{"formula": "Ga2Al2As3Sb", "sg": "Amm2", "xc": "PBEsol+D3(BJ)", "remark": "doubtful: the gap is so narrow that the bands may be crossed or inverted", "calculated smallest direct gap [eV]": 0.079}
{"formula": "CaCu2GeTe4", "sg": "I-42m, No. 121", "case": "-2.4% equibiaxial strain in (100), other strain components zero", "xc": "LDA", "strain energy E_s [meV/atom]": 11.01, "direction-averaged in-plane stress σ_ip (positive for tension) [GPa]": -2.630}